Computed values

When the removal of one surface atom as CuBr(g) on Br-covered Cu(111) at a coverage of 13.7 Br atoms/nm², starting from the clean surface (0.66 nm² slab cell) is calculated with RPBE//r2SCAN+rVV10 (remark: not checked against measurements; a rebuilt layer, which a real surface needn't reach; an upper bound), the minimum removal energy over the sites sampled, any ligands coming from the surface is 2.05 eV.
When scission of surface-bound CHC(C)O into surface-bound CCO and CH on Ir(211) is calculated with rev-vdW-DF2, the transition-state C–C bond length for the bond being broken is 2.20 Å, the magnitude of the imaginary frequency at the transition state in the rigid-slab approximation is 342 cm-1, the q_ads(TS), net Bader charge is -0.60 e and the ΔE_ZPE‡ for the forward reaction is -0.08 eV.
We ran PBEsol on HSE06 geometries on a defect pair of a hydrogen interstitial defect and a hydrogen interstitial defect in AlN (charge -1, spin 1/2, about C3v symmetry, nucleus: Al with 4 N at 1.84 to 1.91 Å, 3.97 Å from the atom with the most spin, mean of 3 alike) (remark: this charge is never the stable one) and found that its quadrupole coupling constant C_Q(²⁷Al) is 2.69 MHz and its net spin within the atom's Voronoi cell is 0.017 electrons.
We ran rev-vdW-DF2 on SiH3OH adsorbed on Ru/Si-terminated CsCl-type RuSi(110) (remark: this method missed its lab check on binding energies) and found that its Gibbs free energy change on adsorption (harmonic) at 200 °C and 10 Pa is -0.50 eV, its Gibbs free energy change on adsorption (harmonic) at 300 °C and 10 Pa is -0.24 eV and its Gibbs free energy change on adsorption (harmonic) at 400 °C and 10 Pa is 0.01 eV.
When atomic Zr adsorbed on Si-terminated ZrSi2(021) (axes c < a < b) is calculated with rev-vdW-DF2 (remark: this method missed its lab check), the E_f vs. bulk Zr is -0.42 eV.
When boron at the coincidence-lattice interface of iridium (111) with the titanium-terminated (111) face of TiN (one solute per 1.02 nm² of interface, lattice-matched at 16:13 surface cells with a 13.9° twist, mismatch strain of 0.8% and 0.8% taken up by TiN) is calculated with r²SCAN (remark: not checked against measurements; an idealized interface, with no sites tried inside the TiN; the conductor would break within itself first), the free surface segregation energy, bulk Ir interstitial site → TiN fracture surface (negative when surface-bound) is -0.11 eV.
When an O atom (bonded to 2 In and 1 Ga; 3.01 Å from the defect) at an O vacancy holding one H (charge +1; as H on metal; the missing O was bonded to 3 In; nearest metals In at 2.2 Å, In at 2.2 Å, In at 3.0 Å, Zn at 3.2 Å and In at 3.7 Å) in underdense amorphous InGaZnO₄ of density 4.75 g/cm³ is calculated with r²SCAN (remark: not checked against measurements; a learned potential made the glass; without the cell's charged background, about 0.2 eV higher per unit of positive charge; with the core hole its sign may differ), the initial-state O 1s binding energy relative to the average for oxygen in the defect-free film is 0.15 eV and the initial-state O 1s core-level binding energy shift relative to the same atom in the defect-free structure is 0.08 eV.
When N(CH₃)₂ adsorbed on Al-terminated θ-CuAl₂(001) (slab cell with a surface area of 1.46 nm²) is calculated with rev-vdW-DF2 (remark: not checked against measurements; the surface itself rearranges; may be far too high, as forms that rebuild the surface were set aside), the adsorbate formation energy, averaged over all adsorbates at 6.8/nm², with respect to CH₄(g), NH₃(g) and H₂(g) is 1.72 eV.
When an O atom (neighbours Ga at 1.89 Å (which has 4 O), Ga at 2.11 Å (5 O), In at 2.16 Å (5 O), Zn at 2.17 Å (4 O); 1.68 Å from the defect) at an O vacancy (charge +2; the missing O was bonded to 1 In, 1 Ga and 1 Zn; nearest metals Zn at 2.0 Å, Ga at 2.5 Å, In at 2.5 Å, Zn at 3.2 Å and Ga at 3.6 Å) in a-InGaZnO (In:Ga:Zn = 4:2:3) is calculated with HSE06 ΔSCF on r2SCAN geometries (remark: not checked against measurements; a learned potential made the glass; without the cell's charged background, about 0.2 eV higher per unit of positive charge), the O 1s XPS binding energy shift vs. the mean over O atoms in the defect-free film is 1.38 eV.
We ran r2SCAN on r2SCAN+rVV10 geometries on a surface O atom (bonded to Si, and to Hf of the adsorbate; 0.3 Å below the adsorbate-free surface's top heavy atom) beside the adsorbed product of the step O-H* + Hf(MeCp)2Me(OMe) → O-Hf(MeCp)Me(OMe)* + MeCpH on α-cristobalite SiO₂(101) slab with single (Q3) silanols at a coverage of 4.9 nm⁻² (adsorption density 0.61 nm⁻²) (remark: the product may have lower forms) and found that its O Bader charge (ground state) is -1.47 e and its QTAIM charge of O in the presence of the core hole, including the hole's charge is -0.83 e.
We ran r2SCAN with a full core hole on an O atom (neighbours Ga at 1.90 Å (which has 5 O), In at 2.04 Å (5 O), In at 2.20 Å (6 O)) in amorphous In-Ga-Zn oxide (In:Ga:Zn = 3:1:2) (defect-free, quenched sample 2, 1 eV broadening, energy scale calibrated to ZnO's measured peak) (remark: not checked against measurements; a learned potential made the glass) and found that its oxygen K-edge photoabsorption cross section at peak 1 of 4 is 0.77 Mb, its O K-edge XANES peak height (absolute cross section, 2nd of 4 peaks) is 1.09 Mb, its σ_abs at the 3rd of 4 O K-edge peaks is 0.46 Mb and its O K-edge XAS peak cross-section (peak 4 of 4) is 0.31 Mb.
We ran a mean-field microkinetic model on rev-vdW-DF2 (worse than guessing on published processes) on thermal ALD of NiAl on Al/Ni-terminated NiAl(110) from Ni(tmeda)Cl2, then Al(CH3)3, then H2 (doses: 10 Pa for 2 s then 100 Pa for 10 s then 100 Pa for 10 s, with 5 s purges, tmeda: tetramethylethylenediamine) (remark: this model missed its lab check; the model has no sink for the precursor's carbon, so any that stays limits growth; no growth of NiAl, with solid AlN favoured; that may be false, as this functional puts deposition too far uphill; the co-reactant alone keeps depositing its own metal; a gap in growth may be false, as a full layer can jam in the model) and found that its net Al deposition per ALD cycle at 300 °C is 0.037 atoms/nm² and its net Ni deposition per ALD cycle at 300 °C is 0.022 atoms/nm².
We ran transition-state theory on rev-vdW-DF2//r2SCAN+rVV10 on the reaction SiHCl3(g) → SiCl3* + H* (dissociative adsorption; SiCl3 goes to the Si atom and H to the Ge atom) at the two atoms of one dimer (bare Si and bare Ge) on otherwise H-terminated Si(001)-(2×1) (in-plane supercell area 2.36 nm²) (remark: r2SCAN+rVV10 missed its lab check on barriers) and found that its log10 of the surface reaction rate constant in s⁻¹, starting from the adsorbed state, at 800 °C is 8.8 and its log10 of the surface reaction rate constant in s⁻¹, starting from the adsorbed state, at 1000 °C is 9.3.
We ran r²SCAN on cleavage through a sheet of Bi on Si sites in the (100) plane of Si (space group Fd-3m) (1.69 Bi per nm² or 1 per 4 primitive cells of the plane, neutral cell, cut between atomic planes 1.36 Å apart) (remark: on a k-mesh that may miss the band edges) and found that its computed energy gap E_g with the separation across the cleavage plane rigidly increased by 2.2 Å is 0.00 eV.
When an In atom (neighbours O at 2.08, 2.16, 2.18, 2.19 and 2.33 Å; nearest metal Zn at 3.12 Å; 2.14 Å from the defect) at an O vacancy (charge +1; the missing O was bonded to 3 In; nearest metals In at 1.9 Å, In at 2.0 Å, In at 2.1 Å, In at 3.5 Å and In at 3.8 Å) in amorphous In-Zn oxide (In:Zn = 5:1) is calculated with r²SCAN (remark: a learned potential made the glass; it may ionize in a larger cell; this form is never the stable one in HSE06), the integrated s spin density within the atom's PAW sphere is 0.018 electrons, the p component of the local spin magnetization in the PAW sphere is 0.011 electrons and the d-projected spin population within the atomic PAW sphere is 0.005 electrons.
When the elementary step MoOI₃* + * → MoOI₂* + I* on Mo(110) is calculated with harmonic transition-state theory on RPBE//rev-vdW-DF2 (remark: the barrier may be too low, as DFT didn't follow the whole path), the decadic logarithm of the forward rate coefficient in s⁻¹ at 200 °C is 10.8, the decadic logarithm of the forward rate coefficient in s⁻¹ at 300 °C is 11.1, the decadic logarithm of the forward rate coefficient in s⁻¹ at 400 °C is 11.3 and the log10 of the reverse rate coefficient in s⁻¹ per surface site at 300 °C, for unit coverages of the reacting species is 8.3.
We ran transition-state theory on r2SCAN+rVV10 on one Ar atom in a-SiOCN (11 at.% H, Si₄₀O₄₀N₁₈C₁₀H₁₄ supercell) (at the bottleneck of one simulation cell, in a ring of 8 Si, 1 C, 2 N and 5 O atoms, centered 2.12 Å from the nearest atom of the unperturbed glass, shortest contact Ar–H 2.34 Å) (remark: not checked against measurements; the glass is a bond-switching model; uncertain by an order of magnitude or more; a real film may be far more permeable) and found that its base-10 logarithm of the gas permeability of that cell in mol/(m·s·Pa) at 200 °C in the dilute limit is -19.4 and its base-10 logarithm of the gas permeability of that cell in mol/(m·s·Pa) at 400 °C in the dilute limit is -17.8.
When an O monovacancy near the interface of Al₂O₃-capped, Ga-terminated GaAs(001) (0.1 Å into the amorphous Al2O3 from interface 1, the upper cation-terminated (001) face of GaAs against Al2O3, total charge 0, reaction: the O vacancy + H2 → 2 H on its cations) is calculated with RPBE + transition-state theory with a kT/h prefactor (remark: one path at one site in one model; not checked against measurements), the log10 k_f (k_f in s⁻¹, ZPE-corrected) at 125 °C is 7.8, the log10 k_f (k_f in s⁻¹, ZPE-corrected) at 400 °C is 10.1, the log10 k_−1 (k_−1 in s⁻¹, reverse step, ZPE-corrected) at 125 °C is -2.6 and the log10 k_−1 (k_−1 in s⁻¹, reverse step, ZPE-corrected) at 400 °C is 4.0.
We ran r²SCAN on an O atom (bonded to 2 In and 1 Ga; 3.32 Å from the defect) at interstitial H (charge -1; as a hydroxyl; nearest metals Zn at 2.5 Å, In at 2.6 Å, In at 2.6 Å, Zn at 2.9 Å and Ga at 3.0 Å) in a-InGaZnO (In:Ga:Zn = 2:2:1) (remark: not checked against measurements; a learned potential made the glass; metals trap two of the electrons, and in HSE06 such forms are almost never as stable as charge +1; includes a lasting rearrangement of the glass; without the cell's charged background, about 0.2 eV higher per unit of positive charge; with the core hole its sign may differ) and found that its initial-state O 1s binding energy relative to the average for oxygen in the defect-free film is 0.44 eV and its initial-state O 1s core-level binding energy shift relative to the same atom in the defect-free structure is 0.08 eV.
When gaseous GeBr (name: bromogermylidyne radical) is calculated with ωB97M-V without VV10//ωB97X-D3(BJ), the electric dipole moment is 1.74 D.
When interstitial hydrogen in amorphous indium gallium zinc oxide (In:Ga:Zn = 1:4:1) (N = 174 atoms, sample 5) is calculated with HSE (remark: a learned potential made the glass; the activation energy is too high, to judge by measurements), the long-range diffusion barrier relative to the most stable site, q = +1 is 1.56 eV.
When the gas-phase reaction HfCp2Cl2 + HOSiH2OSiH2OH → Hf(OSiH2OSiH2OH)CpCl2 + CpH (second reactant: a molecular model of a pair of neighbouring silanols; surface modeled: silica) is calculated with transition-state theory with Eckart tunneling on ωB97M-V//ωB97X-D3(BJ) (remark: not checked against measurements; a proton relay through the neighboring OH wasn't searched, and can be far lower), the log10 of the per-collision reaction probability at 100 °C in the high-pressure limit is -13.0, the log10 of the per-collision reaction probability at 200 °C in the high-pressure limit is -11.9, the log10 of the per-collision reaction probability at 300 °C in the high-pressure limit is -11.2 and the log10 of the per-collision reaction probability at 400 °C in the high-pressure limit is -10.6.
When antipolar orthorhombic Pbca HfO₂ with an aluminum cation fraction of 18.8% and a compensating oxygen-vacancy concentration of 4.69% of O sites (stress-free, Hf₂₆Al₆O₆₁ SQS supercell, one configuration) is calculated with r2SCAN+rVV10 (remark: not checked against measurements), the shortest pseudocubic lattice parameter is 5.001 Å, the middle pseudocubic lattice parameter is 5.001 Å and the maximum pseudocubic lattice parameter is 5.137 Å.
We ran PBEsol on HSE06 geometries on carbon at the oxygen position in monoclinic HfO₂ (charge +3, spin 1/2, on the O site with 3 Hf at a mean 2.08 Å, about C1 symmetry, nucleus: O with 4 Hf at 2.07 to 2.30 Å, 4.16 Å from the atom with the most spin) and found that its isotropic part of the ¹⁷O hyperfine tensor is -5.26 MHz, its uniaxial hyperfine constant b of the oxygen-17 nucleus (A∥ = a + 2b) is -2.29 MHz, its ¹⁷O C_Q is 0.70 MHz and its net spin within the atom's Voronoi cell is 0.016 electrons.
When ZrO₂:(In,Nb) in the polar Pca2₁ phase, on 3.12% and 3.12% of cation sites respectively (zero stress, one Zr₃₀InNbO₆₄ SQS supercell, best unconstrained minimum-energy path found for switching 32 f.u.) is calculated with DFT-LDA (remark: not checked against measurements), the ferroelectric switching barrier is 32.4 meV per formula unit.
We ran r2SCAN+rVV10//rev-vdW-DF2 on the reaction Al(N(CH3)3)* → Al* + N(CH3)3* on Rh(111) precovered with 11.9 AlF per nm² (slab cell with a surface area of 1.01 nm²) (remark: the same calculation in rev-vdW-DF2 missed its lab check on clean surfaces' barriers; the layer rearranges into a higher form than its reference, and a lower one may exist; the search may have missed a lower arrangement of the layer; only an estimate, as no saddle converged; the slab's lower magnetic state isn't used) and found that its forward activation barrier from the adsorbed reactant is 0.42 eV and its reverse barrier referenced to the products adsorbed separately is 0.26 eV.
When the reaction [C4H9S]* + MoCl5 → Cl* + [C4H9S]MoCl4 at a full inhibitor layer of butanethiol (bound by BuSH → C4H9S* + ½ H2; 5.7 per nm²) on bare Ru(0001) (1.57 nm² cell, gas at 10 Pa) is calculated with transition-state theory on rev-vdW-DF2//r2SCAN+rVV10 (remark: not checked against measurements; each molecule is taken to wait as the bound ion; from a constrained structure, not a true saddle; the adsorbed precursor is ionized, so this holds only at about one per cell; the separated products may be too high; the top may be a constrained point on the way into the layer; with estimated vibrations), the log₁₀ of the net reaction rate per surface site (s⁻¹) at 250 °C, side reactions ignored is -14.6, the log₁₀ of the net reaction rate per surface site (s⁻¹) at 400 °C, side reactions ignored is -11.6 and the log₁₀ of the net reaction rate per surface site (s⁻¹) at 550 °C, side reactions ignored is -9.6.
We ran RPBE on rescaled rev-vdW-DF2 geometries on substitutional O at the Ti site 1.3 Å below the Al-terminated Al₃Ti(110) surface (O does not stay on-site when relaxed) (remark: the same calculation in rev-vdW-DF2 missed its lab check on pure metals; metastable, as the impurity lies lower away from the site) and found that its E_sub (O from H₂O(g) − H₂(g), Ti to Ti(s)) is 1.17 eV and its solute segregation energy (zero at the corresponding site 4.0 Å deep, negative where this site is more stable) is -0.56 eV.
When the initial uptake of bis(ethylcyclopentadienyl)ruthenium after the inhibitor pyridine (100 Pa; a layer with a one-molecule gap in each cell wherever it stays) on bare Cu(111) versus methylated amorphous SiO₂ (SiOCH model) with 2.8 Si-CH₃ per nm² and 1.4 OH per nm² (at 10 Pa precursor) is calculated with transition-state theory on r2SCAN+rVV10 (no better than guessing on published processes) (remark: this method missed its lab check on sticking probabilities; first steps on ideal surfaces, not a film's selectivity; one patch of a glass that a learned potential made; the limits are for a further step that takes 1 s or no time; the slab may have a lower form; this approach missed its lab check on selectivity; uptake on Cu(111) is rough; uptake on SiOCH may be too high), the lower limit of the common logarithm of the Cu(111)-to-SiOCH uptake-rate ratio at 150 °C is 2.1 and the upper limit of the common logarithm of the uptake rate on Cu(111) divided by that on SiOCH, 150 °C is 6.1.
When the reaction MoF6(g) + 7 SiHCl3(g) → MoSi2(s) + 7/2 SiCl4(g) + 3/2 SiF4(g) + 7 HCl(g) is calculated with ωB97M(2) with measured sublimation enthalpies and rev-vdW-DF2's formation energy of the solid (remark: the same calculation in ωB97M-V missed its lab check), the enthalpy change of the reaction at 298 K is -4.27 eV.
When CH₃OH adsorbed on the (110) facet of Mo₃Si with Si as the terminating layer is calculated with detailed balance with unit sticking on rev-vdW-DF2 (remark: this method missed its lab check on binding energies), the log10 of the rate constant for desorption in s⁻¹ at 200 °C is 9.2, the log10 of the rate constant for desorption in s⁻¹ at 300 °C is 10.4 and the log10 of the rate constant for desorption in s⁻¹ at 400 °C is 11.2.
We ran r2SCAN+rVV10 on the reaction Si-O + H2O → Si-OH + H-O of one molecule with one Si-O bond in amorphous SiOC (9 at.% C, no H, modeled as Si₄₂C₁₀O₆₄) (at one 1.68 Å bond picked for a low transition state and for a low product, with the attacked Si bonded to 3 O and 1 C, and the leaving O to 2 Si at an angle of 125° to the bond, in the product) (remark: the glass is a bond-switching model) and found that its net atomic charge on the attacked Si (Bader) is 3.14 e, its AIM charge on the departing oxygen atom is -1.48 e, its Bader charge of the oxygen from the molecule is -1.47 e and its transferred-H Bader charge is 0.66 e.